Formula; Space group; Case; Functional; Result
Hf2ZrTaO8; Pmm2; +1% biaxial strain in the (001) plane; MACE-MPA-0 (machine-learned potential); "energy relative to the unstrained cell 3.931 meV/atom; mean in-plane stress, positive in tension 5.535 GPa"
WSeTe; -; sheet, in-plane strain: +2.4%, biaxial; PET-MAD-S 1.6 (machine-learned potential); "energy relative to the unstrained cell 10.40 meV/atom; mean in-plane stress, positive in tension 2.028 N/m"
BaPbHf2O6; P4/mmm, tetragonal; -3% (001) biaxial strain; MACE-MPA-0 (machine-learned potential); "energy relative to the unstrained cell 31.85 meV/atom; mean in-plane stress, positive in tension -12.36 GPa"
hafnium disulfide; -; sheet, in-plane strain: +3%, biaxial; MS2; "energy relative to the unstrained cell 19.90 meV/atom; mean in-plane stress, positive in tension 2.712 N/m"
hexagonal close-packed titanium; -; +1% (0001) biaxial strain; MEAM (force field); "energy relative to the unstrained cell 2.200 meV/atom; mean in-plane stress, positive in tension 1.990 GPa"
CoNi3Si4; R3, rhombohedral; (0001) biaxial strain, ε∥ = -1.5%, ε⊥ = 0; MACE-MPA-0 (machine-learned potential); "energy relative to the unstrained cell 7.475 meV/atom; mean in-plane stress, positive in tension -7.567 GPa"
HfZrGe2O8; I-4, tetragonal; (001) biaxial strain, ε∥ = +1.5%, ε⊥ = 0; SevenNet-0 (machine-learned potential); "energy relative to the unstrained cell 7.652 meV/atom; mean in-plane stress, positive in tension 7.382 GPa"
BaPbZr2O6; P4/mmm, tetragonal; (001) biaxial strain, ε∥ = +1%, ε⊥ = 0; PET-OMAD-S (machine-learned potential); "energy relative to the unstrained cell 3.384 meV/atom; mean in-plane stress, positive in tension 3.661 GPa"